First-principles data

Q: What does LDA give for orthorhombic TiNiAl$_4$(010) surface (Amm2, orthorhombic) (3.9 Å thick film)?
A: The work function is 4.10 eV.